First-principles data

Pt4CuGa (C2/m), (110) surface, 10.8 Å film by PBEsol → electronic density of states near the Fermi level (within about 0.2 eV) 0.651 states/eV per atom
orthorhombic TiMo (Pmmn), (010) surface, 14.1 Å thick film by HSEsol → electronic density of states near the Fermi level (within about 0.2 eV) 0.795 states/eV per atom
rhombohedral Mg3TiRh4 (R-3m), (11-20) surface, 4.3 Å thick film by r²SCAN+D3(BJ) → electronic density of states near the Fermi level (within about 0.2 eV) 0.690 states/eV per atom
trigonal Ba2Ca7 (P-31m), (10-10) surface, 11.9 Å thick film by PBEsol → electronic density of states near the Fermi level (within about 0.2 eV) 1.615 states/eV per atom
hexagonal TaSn2 (P6_222) by LDA → electronic density of states near the Fermi level (within about 0.2 eV) 0.509 states/eV per atom
monoclinic Ga4N3As (Cm) by r2SCAN → electronic density of states near the Fermi level (within about 0.2 eV) 0.058 states/eV per atom
tetragonal ZrIr4Sn6 (I-42m), (001) surface, 9.6 Å thick film by SOGGA → electronic density of states near the Fermi level (within about 0.2 eV) 0.501 states/eV per atom
monoclinic Ca3Pt4Ga2 (C2/m) by WC (remark: doubtful) → electronic density of states near the Fermi level (within about 0.2 eV) 0.468 states/eV per atom
tetragonal FeCuAl (P4/nmm), (100) surface, 5.8 Å thick film by HSE06 → electronic density of states near the Fermi level (within about 0.2 eV) 0.218 states/eV per atom, spin polarisation in the vicinity of the Fermi level 0.72 %, maximum site-projected spin moment 3.092 μB
USi2 (I41/amd), (100) surface, 5.8 Å film by r2SCAN → electronic density of states near the Fermi level (within about 0.2 eV) 1.789 states/eV per atom
Si2C (I41/amd) by r2SCAN → electronic density of states near the Fermi level (within about 0.2 eV) 0.143 states/eV per atom
L12 TiIr3 (Pm-3m) by optB88-vdW → electronic density of states near the Fermi level (within about 0.2 eV) 0.706 states/eV per atom, average Fermi velocity 4.788 10⁵ m/s
orthorhombic NbPdSi (Pnma), (110) surface, 9.7 Å thick film by HISS → electronic density of states near the Fermi level (within about 0.2 eV) 0.439 states/eV per atom
tetragonal Nb2Fe (I4/mcm) by PBEsol+SOC → electronic density of states near the Fermi level (within about 0.2 eV) 1.073 states/eV per atom
monoclinic Fe2Pt2Ni5 (C2/m), (100) surface, 12.0 Å thick film by vdW-DF-cx → electronic density of states near the Fermi level (within about 0.2 eV) 1.152 states/eV per atom, spin polarisation in the vicinity of the Fermi level -69.76 %, maximum site-projected spin moment 2.825 μB
Ta4WMo (P4/mmm), (110) surface, 4.5 Å film by LDA (remark: doubtful) → electronic density of states near the Fermi level (within about 0.2 eV) 1.308 states/eV per atom
tetragonal MnFe2Ni2 (P4/mmm), (110) surface, 3.5 Å thick film by r2SCAN → electronic density of states near the Fermi level (within about 0.2 eV) 0.804 states/eV per atom, spin polarisation in the vicinity of the Fermi level -62.27 %, maximum site-projected spin moment 4.137 μB
tetragonal NbFeNiGa (I-4m2), (100) surface, 7.7 Å thick film by PBEsol → electronic density of states near the Fermi level (within about 0.2 eV) 0.966 states/eV per atom
orthorhombic MgY3Pd2CuAl2 (Amm2) by rMS-RPBEl → electronic density of states near the Fermi level (within about 0.2 eV) 0.606 states/eV per atom
rhombohedral NiAgAl3 (R3m), (11-20) surface, 5.7 Å thick film by PBEsol → electronic density of states near the Fermi level (within about 0.2 eV) 0.631 states/eV per atom
monoclinic Ta2Nb7 (C2/m), (010) surface, 9.3 Å thick film by HSE06 (remark: doubtful) → electronic density of states near the Fermi level (within about 0.2 eV) 1.121 states/eV per atom
hexagonal ScTi2Zn6 (P6/mmm), (10-10) surface, 6.4 Å thick film by r2SCAN → electronic density of states near the Fermi level (within about 0.2 eV) 1.115 states/eV per atom
tetragonal Mn4RhCo3 (I4/mmm) by r2SCAN → electronic density of states near the Fermi level (within about 0.2 eV) 0.721 states/eV per atom, spin polarisation in the vicinity of the Fermi level 70.36 %, maximum site-projected spin moment 3.246 μB
InSnBi (P3m1), (11-20) surface, 3.4 Å film by HSE12s (remark: doubtful) → electronic density of states near the Fermi level (within about 0.2 eV) 0.442 states/eV per atom
rhombohedral Sc2SbSe (R-3m) by r2SCAN → electronic density of states near the Fermi level (within about 0.2 eV) 0.456 states/eV per atom, average Fermi velocity 5.094 10⁵ m/s
Y2SnN (P63/mmc), (11-20) surface, 8.7 Å film by r²SCAN+SOC → electronic density of states near the Fermi level (within about 0.2 eV) 0.558 states/eV per atom
Sc2ZnGa, thin (110)-oriented layer, approx. thickness 9 Å, Au instead of the outermost Ga by PBEsol → electronic density of states near the Fermi level (within about 0.2 eV) 0.805 states/eV per atom
tetragonal NbMoO4 (I-4m2), (100) surface, 6.0 Å thick film by PBEsol → electronic density of states near the Fermi level (within about 0.2 eV) 0.501 states/eV per atom
YbHg2, thin (11-20)-oriented layer, with a thickness of about 10 Å by HSE06 (remark: doubtful) → electronic density of states near the Fermi level (within about 0.2 eV) 0.665 states/eV per atom
In3Se (R-3m), (10-10) surface, 3.4 Å film by r2SCAN (remark: doubtful) → electronic density of states near the Fermi level (within about 0.2 eV) 0.328 states/eV per atom
monoclinic Sr2AuCu (P2_1/m), (010) surface, 8.9 Å thick film by r2SCAN → electronic density of states near the Fermi level (within about 0.2 eV) 0.458 states/eV per atom
BaRhTeO6, thin (11-20)-oriented layer, ca. 8 Å thick, in the ordered crystal's own setting, outermost O sites occupied by Se by HSE06 → electronic density of states near the Fermi level (within about 0.2 eV) 0.211 states/eV per atom, spin polarisation in the vicinity of the Fermi level 98.15 %, maximum site-projected spin moment 0.384 μB